Formula & Space group & Theory & Result \\
\hline
barium nickel gold arsenide Ba₂NiAuAs₂ & P6̄m2 & r2SCAN+rVV10 & states at Fermi level with spin-orbit coupling 0.39 per eV per atom \\
intermetallic YNi₂Al₂ & I4/mmm & r2SCAN & states at the Fermi level per eV per atom of its element (Y 4d) 0.94; states at the Fermi level per eV per atom of its element (Ni 3d) 0.57; states at the Fermi level per eV per atom of its element (Al 3p) 0.57 \\
sodium osmium fluoride NaOs₂F₁₁ & I4/mcm & r2SCAN & field gradient Vzz (Na) 0.33 ×10²¹ V/m²; field gradient's asymmetry (Na) 0.01; quadrupole coupling size (Na) 0.826 MHz; highest NQR line (Na) 0.413 MHz \\
K₈H₃Br₄Cl & R3̄m & r2SCAN+rVV10 & mean Bader basin volume (K) 23.1 Å³; mean Bader basin volume (H) 25.7 Å³; mean Bader basin volume (Br) 45.5 Å³; mean Bader basin volume (Cl) 38.0 Å³ \\